Calculated properties

Calculations on Rh7Nb (Fm-3m) with AM05 yield a D(E) averaged from about 0.2 eV below to about 0.2 eV above EF of 1.024 states/eV per atom.
Calculations on CdZn2Mg2Se4Te (Cm) (Cm-type order, 50% pairs of dissimilar atoms) with r2SCAN meta-GGA yield a density of 4.591 g/cm³, a ⟨dNN⟩ of 2.532 Å, a cell length a of 34.70 Å, a unit cell dimension b of 4.207 Å, a lattice parameter c of 7.305 Å and a lattice angle β of the conventional cell of 93.84 degrees.
With r²SCAN+rVV10, we obtain for NiGeO3 (R32) a maximum site-projected spin moment of 1.664 μB.
With PET-OMat-S (machine-learned potential), we obtain for Zn5Cd2S5Se2 (R3m) a C44 of 22.31 GPa, an isotropic Poisson ratio (VRH) of 0.308, a longitudinal acoustic velocity (polycrystalline average) of 4.553 km s⁻¹, a S-wave velocity of the polycrystalline material of 2.396 km s⁻¹ and a Debye temperature derived from elastic moduli of 281.2 K.